Simulation summary

1. Li5Ga2 (C2/m): r²SCAN ΔH$_f$ -0.25 eV per atom
2. CaCo12B6 (R-3m): r²SCAN ΔH$_f$ -0.19 eV per atom
3. HfTi2Mo2 (R-3m): PBE ΔH$_f$ -0.09 eV per atom
4. Co1 Mg3 O4 (Pm$\bar{3}$m): r2SCAN+U ΔH$_f$ -2.60 eV per atom